Calculated properties

r2SCAN+rVV10 run on RbPb₂NpCl₈ [No. 47] finished: local magnetic moment on Np = 3.75 μ_B
r2SCAN+rVV10 run on Pb₆BiSb₂I₃ [No. 12] finished: occupied I 5p band center relative to the Fermi level = -3.70 eV